Calculated properties

Within PBEsol, Mg3Cu2O5 in R-3m is found to have a volume of 9.3 Å³ per atom.

ZrNbMn in Imma (+1.6% strain applied along the [001] axis) was studied in SevenNet-0 (machine-learned potential) (remark: doubtful: it relaxed to a cell whose proportions differ from the given one's by over 8%), where its volume equals 17.3 Å³ per atom.

CsRbMnH$_6$ in F$\bar{4}$3m was studied in PBEsol, where its electron effective mass equals 2.92 electron masses.

Na$_6$O$_2$BrI in P4/mmm ((100) in-plane biaxial strain of +0.5%) was studied in PBE+D4, where its electron effective mass equals 0.29 electron masses.